Calculations on zincblende magnesium telluride with DFT (PBE) yield a harmonic average of the effective mass of holes over crystal directions of 0.417 m₀ and an ω_max(Γ) of the simulation cell of 274.6 cm^-1. With PBE+D3(BJ), we obtain for a sheet of NbSe2 [P63/mmc] (2 layers) a cleavage energy of 0.58 J/m².